| formula | system | theory | remark | result |
|---|---|---|---|---|
| GaN:Ca,Sn (12.5 and 12.5 cat%, respectively), layered hexagonal structure with the layers fixed flat | no applied stress, one SQS realization with cell contents Ga$_{36}$Ca$_{6}$Sn$_{6}$N$_{48}$ | r2SCAN+rVV10 | not checked against measurements | lattice constant a 3.441 Å; lattice constant c 4.701 Å |
| sphalerite-type ZnO with Li and Sc occupying 8.33% and 8.33% of the cation sublattice, respectively | no applied stress, one SQS realization with cell contents Zn$_{40}$Li$_{4}$Sc$_{4}$O$_{48}$ | r²SCAN | not checked against measurements | lattice constant a 4.563 Å |